First-principles data

At the r2SCAN level, an In atom (bonded to 5 O; 3.19 Å from the defect) (the higher in shift of 2 such) at interstitial H (charge +1; as a hydroxyl; nearest metals In at 2.5 Å, In at 2.6 Å, In at 2.7 Å, In at 2.8 Å and In at 3.2 Å) in amorphous oxide of In and Zn in the atomic ratio 5:1 (remark: not checked against measurements; a learned potential made the glass; without the cell's charged background, about 0.2 eV higher per unit of positive charge; with the core hole its sign may differ) shows a ΔE$_{B}$(In 1s, initial state) with respect to the pristine-film In average of 0.10 eV and an initial-state indium 1s core-electron binding energy minus that of the same atom without the defect of 0.14 eV.